At the r²SCAN+D3(BJ)-ATM level, the (11-20) face of MgYPt4Al2 [R-3m, #166] (6.4 Å thick) shows a computed band gap of 0.00 eV.
At the DFT (r2SCAN) level, a neutral Ni vacancy (4-fold site) in ScNi3B2 [Imma, #74] (cell size N_atoms = 36) shows a density of states within about 0.4 eV of the Fermi level of 0.478 states/eV per atom.
According to HSE03, the (010) face of LaRu2B2 [Fddd, #70] (4.5 Å thick) has a work function of 3.50 eV.
At the DFT (r2SCAN) level, the (110) face of NbRhCoGa [F-43m, #216] (10.7 Å thick) (remark: doubtful: it includes the strain energy of another functional's geometry) shows a surface energy of 2.19 J/m².
At the PET-OMat-S (machine-learned potential) level, CoPd [P-3m1, #164] shows a volume of 13.3 Å³ per atom.
At the BEEF-vdW level, HfZrCl4Br4 [P2, #3] (remark: doubtful) shows a mean electron mass of 4.21 electron masses.
At the optPBE-vdW level, the (11-20) face of InAl3P3Sb [R3m, #160] (10.1 Å thick) shows an ionization potential of 5.17 eV.
According to DFT (r2SCAN), a neutral N interstitial in HfTa5N6 [P-3m1, #164] (48-atom supercell, elemental reference states) has a defect formation energy of 2.94 eV.
At the PET-OMat-S (machine-learned potential) level, Ir12CoRu2 [I4/m] shows a volume of 14.2 Å³ per atom.
According to B3PW91, Sb substituting for Si in Si2SSe3 [Cm] (12.5% Sb) (remark: doubtful: the k-mesh, or the interpolation on it, may be too coarse) has a net spin moment of the cell of 0.000 μB and a largest spin moment on one atom of 0.000 μB.
At the DFT-PBEsol level, the (110) face of CoCu3Al [I4mm, #107] (3.8 Å thick) shows a net moment of 0.38 μB per atom.
According to r²SCAN-L, TiCuAl [P-6m2] (remark: doubtful: it includes the strain energy of another functional's geometry) has an energy of formation of -0.31 eV per atom.
According to DFT (r2SCAN), a (100) slab of Hf5C4N (slab thickness ca. 11 Å, Miller indices {310} in the underlying cubic lattice, Si substitution at the outermost C positions) has a computed band gap of 0.00 eV.
According to hybrid DFT (HSE06), the (100) surface of UO3 [P212121] (7.8 Å film) has an electron affinity of 4.38 eV.
According to HSEsol, the (100) face of TaFe2Pt [I-4m2, #119] (3.7 Å thick) has a computed band gap of 0.00 eV.
According to r²SCAN+SOC, In substituting for Al (2-fold site) in FeAl5 [I4/mcm] (1 in 40) has a density of states within about 0.4 eV of the Fermi level of 0.566 states/eV per atom.
At the DFT (r2SCAN) level, Heusler TiFe2Sn shows a median energy of the optical transitions of 2.215 eV.
According to DFT (r2SCAN), wurtzite MgSe has a lattice constant a of 4.223 Å and a lattice constant c of 6.813 Å. In the lab, it shows a = 4.145, c = 6.723 Å (hexagonal).
According to hybrid DFT (HSE06), a (11-20) slab of Hf4Sb2AsP (approx. thickness 8 Å, Bi instead of the outermost P) has a computed band gap of 0.00 eV.
According to GAM, the (001) face of MgIn4Ga4 [I4/mmm, #139] (4.7 Å thick) (remark: doubtful: it includes the strain energy of another functional's geometry) has a surface energy of 0.54 J/m².
At the SG4 level, a S-on-Te substitution (site 1 of 4) in HfZrTa2Te8 [P-3m1, #164] (1/24 substitution) (remark: doubtful: it includes the strain energy of another functional's geometry) shows a substitution energy of -0.74 eV.
According to BEEF-vdW, VCr4Mo2 [C2/m, #12] has a computed band gap of 0.00 eV.
According to DFT (r2SCAN), a Ga-on-Ni substitution in Na2NiO2 [Cmc2_1, #36] (1/6 substitution) has a net spin moment of the cell of 1 μB and a largest spin moment on one atom of 0.501 μB.
At the vdW-DF level, a neutral Sn interstitial in CoSn8 [P31m, #157] (27-atom host supercell, Co-rich regime) (remark: doubtful: it includes the strain energy of another functional's geometry) shows a defect formation energy of 1.55 eV.
According to r²SCAN+D3(BJ), HfP2O6Cl2 [P-3m1, #164] (remark: doubtful) has a mean electron mass of 1.13 electron masses.
At the DFT (r2SCAN) level, Co7CuAg2 [Amm2, #38] shows a net moment of 1.29 μB per atom.
According to AM05, Nb2Ru [P-3m1, #164] (remark: doubtful: it includes the strain energy of another functional's geometry) has an energy of formation of -0.22 eV per atom.
According to optB88-vdW, Hf6ZrNbN8 [C2] (remark: doubtful: it includes the strain energy of another functional's geometry) has an energy of formation of -2.06 eV per atom.
According to hybrid DFT (HSE06), Ga2Al2PSbAs2 [Pm, #6] has a mean electron mass of 0.16 electron masses.
At the TASK level, the (11-20) face of RbBrF6 [R-3m, #166] (11.7 Å thick) shows an ionization potential of 8.24 eV.
According to HISS, SrPt2ZnGe [I-4m2] has a density of states within about 0.2 eV of the Fermi level of 0.401 states/eV per atom.
At the DFT-PBEsol level, V2WPd12 [I4/m, #87] shows a volume of 14.3 Å³ per atom.